Computed values

gaseous AlMe2(NHMe), name: dimethyl(methylamido)aluminium | CCSD(T)//ωB97X-D3(BJ) (remark: not checked against measurements; the ion is at best metastable) | adiabatic electron affinity -0.26 eV | anion vertical detachment energy 0.36 eV
AlN(0001) with 3/4 ML NH2 and 1/4 ML NH3 on the top-layer Al atoms, reaction N-H* + HfCp2Cl2 → N-Hf(C5H5)Cl2* + CpH (with that N pulled off the surface, so that the unit has no bond to the surface; HfCp2Cl2 = dichlorobis(cyclopentadienyl)hafnium), cell footprint 1.00 nm² | HSE06-D3(BJ)//r²SCAN+rVV10 (remark: not checked against measurements; a product has no bond to the surface, and might desorb; the polar slab has an unscreened field) | reaction energy (from the separated reactants to the adsorbed products) 1.38 eV | reaction energy (from the separated reactants to the separated products) 1.84 eV | desorption energy of the gaseous product 0.46 eV